- Al3CuTi (space group No. 156): DFT (PBE) DOS within ~0.2 eV of EF 0.592 states/eV per atom
- ReTi, (010) surface slab, about 9 Å thick ({110} on the underlying cubic axes), with Hf for the outermost Ti: DFT-LDA DOS within ~0.2 eV of EF 1.076 states/eV per atom
- Hf3Zr3SiC2N3 (space group Cm), (010) surface, 15.0 Å film: DFT (PBEsol) DOS within ~0.2 eV of EF 0.318 states/eV per atom
- α-titanium (space group No. 194), (0001) slab, 16.2 Å film: DFT (PBEsol) DOS within ~0.2 eV of EF 1.379 states/eV per atom
- MoNb (space group No. 65): DFT (PBE) DOS within ~0.2 eV of EF 0.632 states/eV per atom, average band velocity magnitude at EF 7.447 10⁵ m/s
- ordered W0.5Mo0.5Ge0.5Si1.5 (space group No. 38), (010) slab, 9.2 Å film: DFT (PBE) (remark: doubtful) DOS within ~0.2 eV of EF 0.517 states/eV per atom
- Hf3Ge2 (space group No. 127), (100) slab, 14.2 Å film: r2SCAN meta-GGA DOS within ~0.2 eV of EF 0.672 states/eV per atom
- Sn4Pt (space group No. 68), (001) slab, 6.4 Å film: r2SCAN meta-GGA DOS within ~0.2 eV of EF 0.462 states/eV per atom
- ordered Zr0.5Ti0.5Si, (100) surface slab, about 10 Å thick (on the ordered crystal's own axes), with Hf for the outermost Zr: r2SCAN meta-GGA DOS within ~0.2 eV of EF 0.530 states/eV per atom
- CoFe, (110) film, about 10 Å thick, with Mo for the outermost Fe: DFT (PBEsol) DOS within ~0.2 eV of EF 1.150 states/eV per atom, spin polarization near EF -18.91 %, highest spin magnetic moment among all atomic sites 2.711 μB
- Ti4CdAlC2 (space group P-6m2): DFT (PBEsol) DOS within ~0.2 eV of EF 0.519 states/eV per atom, polycrystalline shear modulus in the Voigt-Reuss-Hill approximation 84.91 GPa, polycrystalline Young's modulus (Hill) 211.1 GPa, elastic stiffness coefficient c11 299.5 GPa, elastic stiffness coefficient c12 75.97 GPa, elastic stiffness coefficient c13 59.30 GPa
- orthorhombic platinum silicide (space group No. 62): DFT (PBE) DOS within ~0.2 eV of EF 0.226 states/eV per atom
- ordered Ge1.5Si1.5C (space group No. 156), (11-20) slab, 8.4 Å film: DFT (PBEsol) DOS within ~0.2 eV of EF 0.272 states/eV per atom
- Mo3CrN4 (space group P-6m2), (11-20) surface, 7.0 Å film: DFT-LDA (remark: doubtful) DOS within ~0.2 eV of EF 0.589 states/eV per atom
- calcium acetylide (CaC2) (space group No. 63), (001) slab, 11.9 Å film: DFT (PBEsol) DOS within ~0.2 eV of EF 0.241 states/eV per atom
- β-Pd3Mg, (111) slab, 4.5 Å film: WC DOS within ~0.2 eV of EF 0.954 states/eV per atom